| formula | space group | case | theory | remark | isotropic ⁶⁹Ga hyperfine coupling a [MHz] | axial ⁶⁹Ga hyperfine coupling b (A∥ = a + 2b) [MHz] |
|---|---|---|---|---|---|---|
| wurtzite GaN | P63mc | As on N's site next to F on N's site, charge +1, spin 1/2, about C1 symmetry, nucleus: Ga with 3 N at 1.93 to 1.94 Å and 1 As at 2.31 Å, 3.69 Å from the atom with the most spin | DD-PBE0 on HSE06 geometries | this charge is never the stable one; the isotropic part lacks core polarization | 45.1 | 3.06 |
| monoclinic Ga2O3 | - | pair made of a Cl substitutional on O and a C substitutional on O, charge 0, spin 1/2, on the O site with 3 Ga at a mean 1.91 Å and the O site with 4 Ga at a mean 2.01 Å, about Cs symmetry, nucleus: Ga with 3 O at 1.84 to 1.88 Å and 1 C at 1.91 Å, 1.91 Å from the atom with the most spin | r2SCAN on HSE06 geometries | this charge is never the stable one; the isotropic part lacks core polarization; in a test radical the isotropic part was over 25% off the all-electron value | -133 | 6.54 |